* Mg$_2$Sc$_2$N$_2$SO (I4/mmm, No. 139): r2SCAN+D3(BJ)-ATM (remark: doubtful: the cell and its end members may not have kept one structure) ΔH$_{mix}$ relative to MgScNO (P4/mmm) and MgScNS (P4/mmm) 52.60 meV atom⁻¹